[r2SCAN+rVV10] defect chalcopyrite ZnGa2S4 (I-4, no. 82): magnetization M = 0.00 μ_B/atom
[r2SCAN] ThZnPN (P4/nmm, no. 129): magnetization M = 0.00 μ_B/atom
[r2SCAN] RaBaCuSi (Pmmn, no. 59): magnetization M = 0.00 μ_B/atom
[r2SCAN+rVV10] GaAl3O6 (R3, no. 146): magnetization M = 0.00 μ_B/atom
[r2SCAN] CuBe3Al2 (R-3m, no. 166): magnetization M = 0.00 μ_B/atom
[r2SCAN] NpAu2Pb (Fm-3m, no. 225): magnetization M = 0.99 μ_B/atom
[r2SCAN] CuZnS2 (R3m): magnetization M = 0.00 μ_B/atom
[r2SCAN] Pb2MgUO6 (P21/c, no. 14): magnetization M = 0.00 μ_B/atom
[optB86b-vdW] InSbO4 (P21/c, no. 14): magnetization M = 0.00 μ_B/atom
[HSE06+D3] Zn2HfTiN4 (Cm): magnetization M = 0.00 μ_B/atom
[r2SCAN+rVV10] LiPt (Pm-3m, no. 221): magnetization M = 0.00 μ_B/atom
[r2SCAN] Pb8O5(AsO4)2 (C2/m, no. 12): magnetization M = 0.00 μ_B/atom
[r2SCAN] HfNF (Fmmm, no. 69): magnetization M = 0.00 μ_B/atom
[r2SCAN] sillimanite (Al2SiO5) (Pnma): magnetization M = 0.00 μ_B/atom
[r2SCAN] ZnSnF6 (R-3, no. 148): magnetization M = 0.00 μ_B/atom
[r2SCAN] orthorhombic RuB2: magnetization M = 0.00 μ_B/atom
[r2SCAN+rVV10] Ac2Pd2Hg (Pmmn): magnetization M = 0.00 μ_B/atom
[r2SCAN+rVV10] ThNCl (P4/nmm): magnetization M = 0.00 μ_B/atom
[r2SCAN+rVV10] CsBaBi (P4/nmm, no. 129): magnetization M = 0.00 μ_B/atom
[r2SCAN+D4] Bi2ThO4Cl2 (I4/mmm, no. 139): magnetization M = 0.00 μ_B/atom
[r2SCAN] BaHCl (P4/nmm): magnetization M = 0.00 μ_B/atom
[r2SCAN] BaPbTi2O6 (R3m, no. 160): magnetization M = 0.00 μ_B/atom
[r2SCAN] Cs3Li2Tl5O10 (P3m1, no. 156): magnetization M = 0.00 μ_B/atom
[r2SCAN] Pt3P2 (P6/mmm, no. 191): magnetization M = 0.00 μ_B/atom